Computed values

We ran DFT-PBEsol on the band of the C-C stretch of CH bonded to two C and Hf (mixed with the bend of CH bonded to two C and Hf; the 4th highest in wavenumber of 4 such; one mode per cell) at the reacting site after the step O-H* + Hf(MeCp)2Me(OMe) → O-Hf(MeCp)2(OMe)* + CH4 on hydroxylated (0001) surface of α-Al$_2$O$_3$ at a bridging OH coverage of 15.3 nm⁻² (1.4 nm² per periodic cell) (remark: not checked against measurements; the product may have lower forms) and found that its I$_{IR}$ per cell (E ⊥ surface) is 0.1 km/mol.
When the complex formed by substitutional oxygen and substitutional nitrogen in cubic diamond (C) (charge state +1, C_3v symmetry) is calculated with PBEsol at r²SCAN's lattice, the mean separation of the defect's nitrogen atom from 3 neighbouring carbon atoms is 1.455 Å and the mean separation of the defect's oxygen atom from 3 neighbouring carbon atoms is 1.512 Å.
We ran LAK on a Mo vacancy in a stack of amorphous Al2O3 between Mo(110) electrodes (electrode site coordinated to 14 Mo, 4.4 Å in from interface 1, density per area 8.9×10¹³ cm⁻²) (remark: one site in one model; only its sign was checked against measurements) and found that its shift of the metal/oxide barrier for electrons (positive toward higher effective work function) is 0.06 eV.
When a Ru atom (bonded to 4 O) of intact adsorbed RuO4 on H/Si(111) (1 ML, one H on each top Si) (at a coverage of 0.87/nm²) is calculated with HSE06 ΔSCF on r²SCAN+rVV10 geometries (remark: its lab check passed, but had no case like this; its calibration, in a metal, may not carry over; at best metastable, as a reacted form is lower; a bond of the surface opens; less sure, as electrons probably drifted into a level that the hole pulls down; functionals disagree widely; less sure for a transition metal in a compound), the Ru 3d5/2 XPS peak position on a binding-energy scale zeroed at the adsorbate-free surface's vacuum level and calibrated with one measured line is 289.10 eV.
We ran hybrid DFT (HSE06) on rhodium at the gallium position in β-Ga$_2$O$_3$ (No. 12) (most stable geometry for each charge state) (remark: not checked against measurements) and found that its algebraically smallest eigenvalue of P$_{ij}$, the elastic dipole tensor, in the 0 charge state (positive if the crystal expands) is 1.2 eV, its intermediate eigenvalue of the elastic dipole tensor in charge state 0 (positive for lattice expansion) is 2.8 eV and its largest eigenvalue of the defect force-dipole tensor at charge 0 (positive when the defect expands the lattice) is 3.2 eV.
When the first intermediate in the aqueous cleavage of the Si-N bond of Si(NH2)F2-N(SiH3)2 (a cluster model of silicon nitride) by HF2⁻ (3 further explicit waters, etchant at 1 mol/L, associative path; at this point: adduct) is calculated with B3LYP-D4/C-PCM, the Si(central)–N(leaving) bond length is 1.750 Å.
When the reaction intermediate for cleavage of the Si–O bond in Si(OSiH$_3$)F$_2$-OSiH$_3$ (SiO$_2$ cluster model) by HF in aqueous solution (no further explicit waters, etchant at 1 mol/L, associative path; at this point: adduct) is calculated with B3LYP-D4/C-PCM, the Si(central)–O(leaving) bond length is 1.969 Å.
We ran r²SCAN+rVV10 on Ta substitution at W paired with a neighbouring H adatom, free-standing 2D 2H-WS$_2$ (remark: the same atoms are lower as another defect; such values missed their lab check) and found that its (0/-1) level relative to the valence band maximum is 2.09 eV, its (0/-1) level's depth below the conduction band minimum is -0.12 eV and its (0/-1) charge transition level relative to the vacuum level is -3.86 eV.
When interstitial H near the interface of Si$_3$N$_4$ on the polar faces of Al$_{0.25}$Ga$_{0.75}$N (1.7 Å into the amorphous Si3N4 from interface 1, the metal face, (0001), of Al0.25Ga0.75N against Si3N4, bonded to 1 N at charge +1, bonded to 1 Ga at charge -1, Fermi level at the VBM of Al0.25Ga0.75N, against H2 molecules) is calculated with hybrid DFT (HSE06) (remark: one site in one model; the defect moves or rebonds away from this site; not checked against measurements), the E$_f$ (q = +1) is -2.77 eV.
We ran ωB97X-D3(BJ) on the gas-phase reaction SiCl(CH3)3 + Si(CH3)(OSiH3)3 → Si(CH3)4 + SiCl(OSiH3)3 (second reactant: a molecular model of a methyl; surface modeled: a low-k organosilicate) (remark: another of the model's groups binds in the highest saddle, which may lie too low) and found that its entropy of the singlet transition state for step 1 of 2 relative to the separated reactants at 298 K and 1 bar is -189.5 J/(mol K) and its ΔE$_{ZPE}$ (separated reactants → transition state of singlet step 1 of 2) is 4.1 kJ/mol.
We ran DFT-PBEsol on gallium at the indium position in zinc blende InP (zero net charge) and found that its d(Ga–P) for the 4 closest P atoms is 2.40 Å and its k$_{stretch}$(Ga–P) for the 4 nearest P atoms is 4.7 eV/Å².
When copper at the titanium position in anatase TiO$_2$ (No. 141) (charge -1, spin 1, about D2d symmetry, nucleus: Cu with 6 O at 1.96 to 1.99 Å, part of the defect and with the most spin) is calculated with PBEsol on HSE06 geometries, the Voronoi atomic spin population ρ is 0.913 electrons.
We ran r²SCAN on r²SCAN+rVV10 geometries on an O atom (in HO4Ru; bonded to Ru; one of 2 alike) of reacted RuO4 (turned into HO4Ru (with H from the slab, on Ru)) on ruthenium (0001) bearing a complete H adlayer in the fcc positions (at a coverage of 0.99/nm²) (remark: other products may be lower) and found that its Bader effective charge of oxygen in the ground state is -0.63 e, its Bader charge on core-ionised O, counting the hole's positive charge is -0.53 e and its Bader electrons gained by the adsorbate upon core-hole creation (overestimates the charge transfer) is 0.93.
We ran r²SCAN+rVV10 on the etch step *ReF3 + *F → ReF4(g) (the Re is an adatom, and takes F from the terrace) on Re(0001) with 1.0 F/nm² on the terrace (1.05 nm² slab cell) and found that its q$_{TS}$(F) of the reacting atom (Bader) is -0.68 e.
We ran ωB97M-V//ωB97X-D3(BJ) on the gas-phase dissociation AlMeEt⁺ → AlEt + CH3⁺ (remark: not checked against measurements) and found that its D(0 K) is 5.61 eV.
When the reaction SiClF* → SiCl* + F* on Ni/Si-terminated NiSi(010) (axes b < a < c) is calculated with harmonic transition-state theory on RPBE//rev-vdW-DF2, the log10(k$_1$/s⁻¹), forward step, T = 200 °C is 9.1, the log10(k$_1$/s⁻¹), forward step, T = 300 °C is 9.7, the log10(k$_1$/s⁻¹), forward step, T = 400 °C is 10.1 and the log10 of the reverse rate constant in s⁻¹ at 300 °C, per site at unit coverages is 5.6.